First-principles data

| formula | case | method | remark | result |
|---|---|---|---|---|
| a-Te$_{0.39}$Ge$_{0.33}$Se$_{0.28}$ | - | r²SCAN | a learned potential made the glass | static relative permittivity ε$_{r}$ 17.574 |
| amorphous Nb2O5 | Ag on Nb's site | HSE06 | this method failed its lab check; a learned potential made the glass | std. dev. of the 0/-1 charge transition level (above VBM, over sites) 0.42 eV; std. dev. of the -1/-2 charge transition level (above VBM, over sites) 0.26 eV; std. dev. of the -2/-3 charge transition level (above VBM, over sites) 0.13 eV; std. dev. of the -3/-4 charge transition level (above VBM, over sites) 0.24 eV; std. dev. of the 0/-2 charge transition level (above VBM, over sites) 0.17 eV; std. dev. of the -1/-3 charge transition level (above VBM, over sites) 0.19 eV |